DFT results

With r2SCAN, we obtain for an O vacancy with added H near the interface of orthorhombic Hf0.5Zr0.5O2(100) on amorphous SiO2 (d = 0.3 Å from interface 1, in the o-Hf₀.₅Zr₀.₅O₂ region) (remark: one site in one model; the passivant doesn't stay bonded at the defect; includes a wider rearrangement of the stack; its depth differs with its charge; not checked against measurements) a binding energy (positive if bound) relative to interstitial H 2.8 Å into the amorphous SiO2 (Fermi level at the VBM of orthorhombic Hf0.5Zr0.5O2) of 0.72 eV and a binding energy (positive if bound) relative to interstitial H 2.8 Å into the amorphous SiO2 (Fermi level at mid-gap of orthorhombic Hf0.5Zr0.5O2) of 0.72 eV.